Calculated properties

Formula, Symmetry, Case, Functional, Remark, Result
"initially bare Ru(10-10), after adsorbing 8.7 H per nm²", -, "reaction 1/2 H2(g) → H(surface), 0.92 nm² cell", rev-vdW-DF2//r2SCAN+rVV10, r2SCAN+rVV10 missed its lab check; its electronic state is in doubt; r2SCAN+rVV10's magnetism here may be an artefact, mean reaction energy (from zero up to this coverage) -0.58 eV; mean reaction energy (from 6.5 per nm² up to this coverage) -0.60 eV
amorphous In-Ga-Zn oxide (In:Ga:Zn = 5:1:3), -, "O atom (of a hydroxyl; neighbours Zn at 2.06 Å (which has 4 O), Zn at 2.09 Å (4 O), In at 2.27 Å (4 O); H at 0.987 Å; 0.99 Å from the defect) at an O vacancy holding two H (charge +2; as one H on metal and a hydroxyl; the missing O was bonded to 2 In, 1 Ga and 1 Zn; nearest metals In at 2.2 Å, Zn at 2.2 Å, In at 2.3 Å, Ga at 2.3 Å and In at 3.4 Å)", LAK on r2SCAN geometries, such values missed their lab check; a learned potential made the glass, quadrupole coupling C_Q of ¹⁷O -5.11 MHz; field-gradient asymmetry η 0.28
low-cristobalite SiO2(101) with 4.9 single silanol groups per square nanometre, -, "reaction O-V(NMe2)3* → O-VH(NMe2)2* + MeN=CH2 (β-hydride elimination; following O-H* + V(NMe2)4 → O-V(NMe2)3* + HNMe2; the grafted V is bonded to one O of the surface), 1.63 nm² supercell", r2SCAN+rVV10, the reference surface isn't in its lowest form, V-H distance at the transition state (a bond that the reaction forms) 1.69 Å; C-H distance at the transition state (a bond that the reaction breaks) 2.22 Å; V-N distance at the transition state (a bond that the reaction breaks) 2.23 Å; lower bound on the transition state's imaginary frequency 243 cm-1
SiFN(CH3)2 on a NiSi(010) surface terminated by both Ni and Si atoms (indexed with b < a < c), -, -, rev-vdW-DF2, this method missed its lab check, "formation energy (against CH4(g), NH3(g), SiH4(g), HF(g) and H2(g)) -1.58 eV"
hexagonal BN, -, "Mg dopant on a B site (Mg_B), at the measured lattice, charge 0, spin 1/2, about C1 symmetry, nucleus: N with 3 B at 1.44 to 1.45 Å, 2.4 Å from the atom with the most spin, mean of 2 alike", PBEsol on HSE06 geometries, -, isotropic ¹⁴N hyperfine coupling a 7.29 MHz; axial ¹⁴N hyperfine coupling b (A∥ = a + 2b) 2.37 MHz; net spin on the atom (in its Voronoi cell) 0.039 electrons
monoclinic HfO2, P21/c, "Sn on Hf's site next to interstitial Cu, charge 0, spin 1/2, about C1 symmetry, nucleus: O with 2 Hf at 2.02 to 2.10 Å and 1 Sn at 2.15 Å, 2.15 Å from the atom with the most spin", hybrid DFT (HSE06), this charge is never the stable one, principal ¹⁷O hyperfine value (smallest in size) -72.3 MHz; principal ¹⁷O hyperfine value (middle in size) -72.5 MHz; principal ¹⁷O hyperfine value (largest in size) -109 MHz; core-polarization part of the isotropic ¹⁷O hyperfine coupling 9.13 MHz
uncoated rutile-phase SnO2(110), -, "ordered monolayer of the alcohol C10H5F17O (R-OH → RO* + H*, R = 1H,1H,2H,2H-perfluorodecyl, H* on a surface anion), Γ = 1.86 molecules nm⁻², 2/cell", BEEF-vdW on rev-vdW-DF2 geometries, not checked against measurements; sensitive to the slab's thickness, "reaction energy per molecule (from the uncoated surface and the gas, negative if favourable) -2.24 eV"
"substrate-free Hf0.5Zr0.5O2 film with a thickness of 6 cation layers, cut parallel to the (100) plane of the polar Pca21 crystal", -, "polar axis c, Hf and Zr in alternate planes, 1×2 cell, bare, doped with 1 La for Hf and 1 F for O per 51 Å² cell, dopants in the outermost cation layer at the face with the lower vacuum level before doping", one-shot HSE06 on r2SCAN+rVV10 orbitals and geometries, the same calculation in r2SCAN+rVV10 missed its lab check; the doped film is only metastable, segregation energy from the film's middle (negative if favorable) -2.215 eV per La
SiO2 on GaN(1-100), -, N atom (bonded to 3 Ga at 1.85 Å; 0.0 Å from the defect's centre; 0.8 Å into the GaN from the interface) at an N dangling bond (backed by three Ga) (charge -1; 0.8 Å into the GaN from the interface) in a stack, HSE06 ΔSCF, atoms' shifts narrowly missed their lab check; one small model of the interface, core-level N 1s binding-energy shift (relative to the mean line inside the GaN without the defect) -1.88 eV
gas-phase dissociative ionization e⁻ + MoOCl(NMe2) → MoOCl + NMe2⁺ (rearranged) + 2 e⁻, -, -, r2SCAN-D4//ωB97X-D3(BJ), not checked against measurements; a ground state's spin is unsure, thermochemical threshold energy at 0 K 9.24 eV
the reaction CH3CH* + O* → CH3C* + OH* on Pt(111), -, -, harmonic transition-state theory on RPBE//rev-vdW-DF2, "the path may rise further; only an estimate, as no saddle converged", "log10 of the forward rate constant in s⁻¹ (200 °C, per site at unit coverages) 1.0; log10 of the forward rate constant in s⁻¹ (300 °C, per site at unit coverages) 3.1; log10 of the forward rate constant in s⁻¹ (400 °C, per site at unit coverages) 4.5; log10 of the backward rate constant in s⁻¹ (300 °C, per site at unit coverages) -4.9"
the reaction Si3H8* → SiH3SiH2* + SiH3* on Si-terminated tetragonal MoSi2(112) precovered with 1.8 C6H6 per nm², -, 1.65 nm² cell, r2SCAN+rVV10//rev-vdW-DF2, "the same calculation in rev-vdW-DF2 missed its lab check on clean surfaces' barriers; an adsorbed state may be short-lived; only an estimate, as no saddle converged", reverse activation barrier from the separately adsorbed products 1.83 eV
adsorbate-free MgO(100), -, "ordered monolayer of the thiol C8H18S (R-SH → RS* + H*, R = octyl, H* on a surface anion), Γ = 3.79 molecules nm⁻², 1/cell", r2SCAN+rVV10 on rev-vdW-DF2 geometries, "not checked against measurements; protons moved, so the layer isn't quite the equation's product", "reaction energy per molecule (from the uncoated surface and the gas, negative if favourable) -1.11 eV"
gaseous MoCl(PMe3)2, -, name: chlorobis(trimethylphosphine)molybdenum, G0W0@ωB97X-D3(BJ)//ωB97X-D3(BJ), not checked against measurements, "binding energy of occupied level 1 (counted from the highest, with levels of like energy grouped) 5.3 eV; binding energy of occupied level 2 (counted from the highest, with levels of like energy grouped) 6.3 eV; binding energy of occupied level 3 (counted from the highest, with levels of like energy grouped) 6.7 eV; binding energy of occupied level 4 (counted from the highest, with levels of like energy grouped) 7.0 eV; binding energy of occupied level 5 (counted from the highest, with levels of like energy grouped) 9.5 eV; binding energy of occupied level 6 (counted from the highest, with levels of like energy grouped) 9.9 eV"
the third transition state in the aqueous cleavage of the In-O bond of In(OH)2(H2O)-OSi(OH)3 (a cluster model of a silicate of In) by HF2⁻, -, "3 further explicit waters, etchant at 1 mol/L, a path on which the metal first binds the new group; at this point: 2 H transfers", B3LYP-D4/C-PCM, -, In-O distance (bond to the leaving group) 2.243 Å; magnitude of the imaginary frequency 1001 cm-1
non-crystalline In–Ga–Zn oxide with [In]:[Ga]:[Zn] = 4:1:1, -, "In atom (with a share of the trapped electrons; neighbours O at 2.15, 2.20, 2.25 and 2.29 Å; nearest metal In at 2.90 Å; 2.04 Å from the defect) at an O vacancy holding one H (charge -1; as H on metal; the missing O was bonded to 4 In; nearest metals In at 1.6 Å, In at 2.0 Å, In at 2.3 Å, In at 2.7 Å and In at 3.8 Å)", HSE06 ΔSCF on r2SCAN geometries, "not checked against measurements; a learned potential made the glass; it may ionize in a larger cell; metals trap two of the electrons, and in HSE06 such forms are almost never as stable as charge +1; without the cell's charged background, about 0.2 eV higher per unit of positive charge", core-level In 3d binding-energy shift (relative to its element's mean in the defect-free film) -0.25 eV